Simulation summary

* Sr3P2S8 [P-3m1]: r2SCAN effective mass of conduction electrons within the a–b plane 0.41 m0, m_e* along c 1.1 m0